Simulation summary

compound & symmetry & method & calculated Eg^dir − Eg (DD-RSH-CAM) [eV] \\
\hline
double perovskite Cs2KBiCl6 & - & DD-RSH-CAM with spin-orbit coupling & 0.00 \\
MgIn2Se2S2 & R-3m & DD-RSH-CAM with spin-orbit coupling & 0.00 \\
KBeSb & P-6m2 & DD-RSH-CAM with spin-orbit coupling & 0.51 \\
defect chalcopyrite cadmium selenogallate & - & DD-RSH-CAM with spin-orbit coupling & 0.00 \\
sodium hexachloropalladate & R-3 & DD-RSH-CAM with spin-orbit coupling & 0.29 \\
CaGa2Se2Br2 & P3m1 & DD-RSH-CAM with spin-orbit coupling & 0.01 \\
barium carbodiimide & R-3m & DD-RSH-CAM with spin-orbit coupling & 1.15 \\
AgGaSiTe4 & I-4 & DD-RSH-CAM with spin-orbit coupling & 0.40 \\
K2PdTe2 & Immm & DD-RSH-CAM with spin-orbit coupling & 0.72 \\